When tetragonal Al₂PSb [P4/mmm, no. 123] (at 1.5 GPa) is calculated with DFT-PBEsol, the volume strain εV is -1.763 %.
When PbHgSe2 [R-3m] (at 1.5 GPa) is calculated with DFT-PBE, the volume strain εV is -2.732 %.
When tetragonal Co₄Fe₇Ni₃ [P4/mmm, no. 123] (at 8 GPa) is calculated with DFT-PBEsol, the volume strain εV is -3.439 %.
When rhombohedral BiFe₂O₆Ti [R3, no. 146] (at 3 GPa) is calculated with DFT-PBE, the volume strain εV is -2.088 %.
We ran DFT-PBEsol on CuPt-ordered InGaP2 [R3m] (at 0.5 GPa) and found that its volume strain εV is -0.661 %.
When hexagonal GeNi₃Pd₃Si₂ [P6̄, no. 174] (at 16 GPa) is calculated with DFT-PBEsol, the volume strain εV is -6.482 %.
When TaNbO5 [I4mm] (at 8 GPa) is calculated with DFT-PBEsol, the volume strain εV is -5.062 %.
When rhombohedral CaO₆Ru₂Zr [R32, no. 155] (at 10 GPa) is calculated with DFT-PBEsol, the volume strain εV is -4.564 %.
When SbAlO3 [P4mm] (at 2 GPa) is calculated with rev-vdW-DF2, the volume strain εV is -1.817 %.
When hexagonal Na₂O₄PbSn [P6̄m2, no. 187] (at 5 GPa) is calculated with DFT-PBE, the volume strain εV is -6.738 %.
When trigonal Mo₅N₈W₃ [P3m1, no. 156] (at 4 GPa) is calculated with DFT (r2SCAN), the volume strain εV is -1.035 %.
We ran DFT-PBE on rhombohedral Cd₃Hg₂Te₅ [R3m, no. 160] (at 1 GPa) and found that its volume strain εV is -2.656 %.
When GeSnSTe [P4/mmm] (at 2 GPa) is calculated with DFT (r2SCAN), the volume strain εV is -3.454 %.
When Cd2STe [R3m] (at 0.5 GPa) is calculated with DFT-PBEsol, the volume strain εV is -0.987 %.
When hexagonal AlSe₄Ta [P6̄m2, no. 187] (at 1 GPa) is calculated with PBE+D3(BJ), the volume strain εV is -2.039 %.
We ran DFT-PBEsol on NaInCl4 [R-3m] (at 3 GPa) and found that its volume strain εV is -7.335 %.
When hexagonal O₃ScY [P6₃/mmc, no. 194] (at 3 GPa) is calculated with DFT-PBE, the volume strain εV is -2.139 %.
When tetragonal CuGdInO₄ [I4mm, no. 107] (at 4 GPa) is calculated with DFT-PBEsol, the volume strain εV is -2.443 %.
We ran PBE+D3(BJ) on orthorhombic F₂GeN₂Si [Cmmm, no. 65] (at 4.5 GPa) and found that its volume strain εV is -4.414 %.
We ran DFT (r2SCAN) on σ-AlTa₂ [P4₂/mnm, no. 136] (at 5 GPa) and found that its volume strain εV is -2.538 %.
When rhombohedral MgNiO₆Ti₂ [R3, no. 146] (at 7.5 GPa) is calculated with DFT-PBEsol, the volume strain εV is -3.639 %.
When Al2B4N5As [P3m1] (at 6 GPa) is calculated with PBE+D3(BJ), the volume strain εV is -9.448 %.
We ran DFT-PBE on PtSiCSn [P3m1] (at 12 GPa) and found that its volume strain εV is -8.570 %.
When GaAlNSb [R3m] (at 4 GPa) is calculated with PBE+D3(BJ), the volume strain εV is -5.182 %.
We ran DFT-PBEsol on tetragonal Al₂LuO₆Y [P4/mmm, no. 123] (at 16 GPa) and found that its volume strain εV is -6.213 %.
When Hg2PF [R3m] (at 1.5 GPa) is calculated with DFT-PBEsol, the volume strain εV is -4.009 %.
When Ba2Hf2Se3Te3 [P-6m2] (at 3 GPa) is calculated with DFT-PBE, the volume strain εV is -7.581 %.
When CSZr₂ MAX phase (at 5 GPa) is calculated with DFT-PBEsol, the volume strain εV is -2.583 %.
When TiZr3O8 [I4/mmm] (at 4 GPa) is calculated with DFT (r2SCAN), the volume strain εV is -1.490 %.
When Nb4Pd3P8 [P-4m2] (at 6 GPa) is calculated with DFT-PBE, the volume strain εV is -3.415 %.
When rhombohedral CoRh [R3̄m, no. 166] (at 8 GPa) is calculated with DFT-PBEsol, the volume strain εV is -3.292 %.
We ran DFT-PBE on Y3Pd4 [R-3] (at 1 GPa) and found that its volume strain εV is -1.055 %.